Calculated properties

Crystal  Space group  System  Method  Result  experimental value
tetragonal BaCa2NSb  P4/mmm  -  PBE  a-axis lattice constant 4.987 Å  -
α-caesium lead chloride  -  -  r²SCAN  a-axis lattice constant 5.668 Å; density 4.070 g/cm³; nearest-neighbor distance averaged over all atoms 3.069 Å; average nearest-neighbor distance around Cl (CN = 2) 2.834 Å  a = 5.605 Å (perovskite, high-temperature form, above 47 C), density = 4.168 g/cm³ (cubic perovskite, 323 K, X-ray)
monoclinic ordered Mg0.75Zn0.25O  C2/m  -  PBEsol  a-axis lattice constant 9.904 Å; b-axis length 2.991 Å; c 5.174 Å; density 4.451 g/cm³; nearest-neighbor distance averaged over all atoms 2.104 Å; conventional unit cell angle β 100.1 °  -
TaWSe4  P-6m2  -  PBE+D3(BJ)  a-axis lattice constant 3.353 Å; c 12.70 Å  -
InGaAlP3  C2221  Zn substituting for Ga, 1 in 4  PBEsol  a-axis lattice constant 5.552 Å; b-axis length 16.88 Å; c 5.584 Å; mean dopant-site bond length (CN = 4) 2.354 Å; ΔV/V (per-atom volumes) -0.336 %  -
B2 TiRu  Pm-3m  -  PBE  a-axis lattice constant 3.080 Å  a = 3.06 Å (CsCl type)
FePt  -  (110) film, about 8 Å thick  PBEsol  a-axis lattice constant 3.720 Å; b-axis length 3.795 Å; nearest-neighbor distance averaged over all atoms 2.614 Å; height difference Δz between the highest and lowest atoms 5.648 Å  -
Ba3Hf2SnO9  P4/mmm  N substituting for O (site 2 of 4), 5.56% N  PBEsol  a-axis lattice constant 4.149 Å; c 12.44 Å; mean dopant-site bond length (CN = 2) 2.105 Å; ΔV/V (per-atom volumes) 0.669 %  -
trigonal MoSTe3W  P3m1  -  rVV10  a-axis lattice constant 3.492 Å; c 13.82 Å  -
rhombohedral Cd6SSe5  R3  Cd-site Sb (SbCd) (site 3 of 4), substitution level 1/12  r²SCAN  a-axis lattice constant 7.502 Å; c 21.38 Å; mean dopant-site bond length (CN = 4) 2.847 Å; ΔV/V (per-atom volumes) 2.437 %  -
trigonal CSi3  P3m1  biaxially strained by -0.5% in the (0001) plane  PBEsol  a-axis lattice constant 3.369 Å; c 11.78 Å  -
rhombohedral ordered Ta0.8Nb0.2C  R-3m  C-site B (BC) (site 2 of 3), with 20% boron  r²SCAN  a-axis lattice constant 3.177 Å; c 38.97 Å; mean dopant-site bond length (CN = 6) 2.270 Å; ΔV/V (per-atom volumes) 1.639 %  -
trigonal MoN3TaW  P3m1  Ta-site Nb (NbTa), substitution level 1/4  PBEsol  a-axis lattice constant 2.880 Å; c 8.550 Å; mean dopant-site bond length (CN = 6) 2.209 Å; ΔV/V (per-atom volumes) -0.026 %  -
trigonal MoS2Te2Ti  P3m1  S-site P (PS) (next to 3 Mo), substitution level 1/8  r²SCAN+D3(BJ)  a-axis lattice constant 3.450 Å; c 12.88 Å; mean dopant-site bond length (CN = 3) 2.416 Å; ΔV/V (per-atom volumes) -0.243 %  -
hexagonal PbS (lead monosulfide)  P6_3mc  -  PBE  a-axis lattice constant 4.141 Å; c 7.604 Å; density 7.039 g/cm³; nearest-neighbor distance averaged over all atoms 2.848 Å; closest atom–atom distance 2.848 Å  PbS (galena, Fm-3m): density = 7.597 g/cm³ (at STP)
orthorhombic AlAs3Ga3Sb  Amm2  -  r²SCAN  a-axis lattice constant 4.095 Å; b-axis length 8.189 Å; c 11.57 Å  -